* (110) CuAu-type PtNi surface, 3.8 Å thick film: GGA-PBEsol surface energy γ 2.47 J/m2
* B4 Re1 V1 (P-6m2, no. 187), neutral boron vacancy (site 1 of 2), calculated in a cell of 24 atoms: GGA-PBE electronic DOS in a window of about ±0.4 eV centered on the Fermi energy 0.356 states/eV per atom